Computed values

formula	symmetry	system	functional	result
zinc-blende cadmium sulfide	F-43m	Li_{Cd} center	r2SCAN	distance from the Li atom to its nearest neighbour, S (charge +1) 2.35 Å; displacement of the Li atom from the lattice site (charge +1) 0.54 Å
2H-molybdenum disulfide	-	Li_{Mo} center	DD-RSH-CAM	distance from the Li atom to its nearest neighbour, S (charge 0) 2.46 Å; displacement of the Li atom from the lattice site (charge 0) 0.02 Å; distance from the Li atom to its nearest neighbour, S (charge -1) 2.45 Å; displacement of the Li atom from the lattice site (charge -1) 0.02 Å; distance from the Li atom to its nearest neighbour, S (charge -2) 2.44 Å; displacement of the Li atom from the lattice site (charge -2) 0.04 Å